Simulation summary

Crystal  Symmetry  System  Functional  Remark  Result
RhSi  Pnma  Sc migration by the vacancy mechanism, on Rh's site, paired with a vacancy of Rh, axes b < a < c, rich limits set by the pure elements or spontaneous vacancies, ignoring other compounds  r²SCAN  this method missed its lab check; an upper bound; diffusion in real samples may be far faster  activation energy of diffusion with equilibrium vacancies (Rh-rich) 5.60 eV; activation energy of diffusion with equilibrium vacancies (Si-rich) 3.91 eV
Cu  Fm-3m  vacancy-mediated scandium diffusion, substitutional on the Cu site, paired with V_Cu  PBEsol on r2SCAN geometries  the same calculation in r2SCAN missed its lab check on differences between solutes  activation energy of diffusion with equilibrium vacancies 1.71 eV; activation energy of diffusion at a fixed vacancy concentration 0.46 eV
NbSi2  P6222  Li migration by the vacancy mechanism, on Si's site, paired with a vacancy of Si, rich limits set by the pure elements or spontaneous vacancies, ignoring other compounds  r²SCAN  this method missed its lab check; diffusion in real samples may be far faster  activation energy of diffusion with equilibrium vacancies (Nb-rich) 2.37 eV; activation energy of diffusion with equilibrium vacancies (Si-rich) 3.17 eV
Ag  Fm-3m  vacancy-mediated titanium diffusion, substitutional on the Ag site, paired with V_Ag  optB86b-vdW on r2SCAN geometries  the same calculation in r2SCAN missed its lab check on differences between solutes  activation energy of diffusion with equilibrium vacancies 1.83 eV; activation energy of diffusion at a fixed vacancy concentration 0.89 eV
ZrB₂  P6/mmm  vacancy-mediated bismuth diffusion, substitutional on the Zr site, paired with a Zr vacancy, chemical potentials limited by the elemental phases or spontaneous vacancy formation, competing compounds neglected  optB86b-vdW on r2SCAN geometries  the same calculation in r2SCAN missed its lab check; may not be converged with the cell's size; an upper bound; diffusion in real samples may be far faster  activation energy of diffusion with equilibrium vacancies (Zr-rich) 10.24 eV; activation energy of diffusion with equilibrium vacancies (B-rich) 7.08 eV
TiSi  Pnma  titanium vacancy (V_Ti) diffusion, self-diffusion, lattice parameters b < c < a, rich limits from the pure elements or spontaneous vacancy formation, competing phases neglected  RPBE on r2SCAN geometries  the same calculation in r2SCAN missed its lab check; diffusion in real samples may be far faster  activation energy of diffusion with equilibrium vacancies (Ti-rich) 6.39 eV; activation energy of diffusion with equilibrium vacancies (Si-rich) 4.91 eV
NbC  Fm-3m  Ag migration by the vacancy mechanism, on C's site, paired with a vacancy of C, rich limits set by the pure elements or spontaneous vacancies, ignoring other compounds  r²SCAN  this method missed its lab check; diffusion in real samples may be far faster  activation energy of diffusion with equilibrium vacancies (Nb-rich) 3.13 eV; activation energy of diffusion with equilibrium vacancies (C-rich) 3.20 eV
RhAl  Pm-3m  Bi migration by the vacancy mechanism, on Rh's site, paired with a vacancy of Rh, rich limits set by the pure elements or spontaneous vacancies, ignoring other compounds  r²SCAN  this method missed its lab check; may not be converged with the cell's size; an upper bound; diffusion in real samples may be far faster  activation energy of diffusion with equilibrium vacancies (Rh-rich) 4.79 eV; activation energy of diffusion with equilibrium vacancies (Al-rich) 3.01 eV
NiSi2  Fm-3m  Be migration by the vacancy mechanism, on Si's site, paired with a vacancy of Si, rich limits set by the pure elements or spontaneous vacancies, ignoring other compounds  PBEsol on r2SCAN geometries  the same calculation in r2SCAN missed its lab check; an upper bound; diffusion in real samples may be far faster  activation energy of diffusion with equilibrium vacancies (Ni-rich) 1.59 eV; activation energy of diffusion with equilibrium vacancies (Si-rich) 2.27 eV
ScAl  Pm-3m  vacancy-mediated sodium diffusion, substitutional on the Sc site, paired with a Sc vacancy, chemical potentials limited by the elemental phases or spontaneous vacancy formation, competing compounds neglected  optB86b-vdW on r2SCAN geometries  the same calculation in r2SCAN missed its lab check; the whole cell distorts, so it may depend on the cell's size; an upper bound; diffusion in real samples may be far faster  activation energy of diffusion with equilibrium vacancies (Sc-rich) 2.78 eV; activation energy of diffusion with equilibrium vacancies (Al-rich) 1.82 eV
Nb₄N₃  I4/mmm  vacancy-mediated indium diffusion, substitutional on the Nb site, paired with a Nb vacancy, chemical potentials limited by the elemental phases or spontaneous vacancy formation, competing compounds neglected  RPBE on r2SCAN geometries  the same calculation in r2SCAN missed its lab check; diffusion in real samples may be far faster  activation energy of diffusion with equilibrium vacancies (Nb-rich) 4.44 eV; activation energy of diffusion with equilibrium vacancies (N-rich) 3.07 eV
WC  P-6m2  vacancy-mediated calcium diffusion, substitutional on the W site, paired with a W vacancy, chemical potentials limited by the elemental phases or spontaneous vacancy formation, competing compounds neglected  RPBE on r2SCAN geometries  the same calculation in r2SCAN missed its lab check; may not be converged with the cell's size; diffusion in real samples may be far faster  activation energy of diffusion with equilibrium vacancies (W-rich) 8.85 eV; activation energy of diffusion with equilibrium vacancies (C-rich) 8.44 eV